First-principles data

## NbRhSi (space group Pnma), neutral Nb-on-Rh antisite, 24-atom cell, from the pure elements
optB88-vdW results
remark: doubtful: it includes the strain energy of another functional's geometry
ΔE_f: 2.14 eV

## Hf4CuZn3 (space group P4/mmm), (110) surface, 9.1 Å film
HSE06 results
E_vac − E_F: 4.29 eV

## Ba6Pd2Zn, (11-20)-cut slab, film thickness ~8 Å, plane indexed on the ordered lattice, Ca replacing the outermost Ba atoms
PBEsol results
E_vac − E_F: 2.55 eV

## (11-20) LiO3Sb surface (space group #167), thickness t = 10.4 Å
HSE06 results
average nearest-neighbor distance: 1.903 Å
extent of the slab's atomic coordinates along the surface normal: 9.890 Å
shortest nearest-neighbor distance: 1.838 Å

## Ge4Ir (space group #152), arsenic on the germanium site (As_Ge) (site 2 of 3), 1 out of 24
r²SCAN results
density of states within about 0.4 eV of the Fermi energy: 0.190 states/eV per atom

## ordered Ta0.6Nb0.4W (space group #10)
MACE-MPA-0 (machine-learned potential) results
mean atomic volume: 17.0 Å³/atom

## La2FeAlO6 (space group I4/m), (100) surface, 10.8 Å film
HISS results
remark: not the ground state
electron affinity χ: 2.86 eV

## (100) AuBi2Ca surface (space group #129), thickness t = 11.7 Å
HSE06 results
density of states within about 0.2 eV of the Fermi energy: 0.373 states/eV per atom